Calculated properties

crystal  method  C···C distance in the TS, breaking bond [Å]  magnitude of the TS imaginary frequency with the slab atoms held fixed [1/cm]  transition-state net Bader charge of the adsorbate [e]  ZPE difference between transition state and initial state [eV]
the reaction CC(O)O* → CO2* + C* on Ir(211)  rev-vdW-DF2  2.14  440  -0.73  -0.08
CCHCCHC(ads) → CHCCHC(ads) + C(ads) on Rh(111)  rev-vdW-DF2  2.06  449  -0.82  -0.07
CCO(ads) → CO(ads) + C(ads) on Mo(111)  rev-vdW-DF2  2.15  78  -1.96  -0.05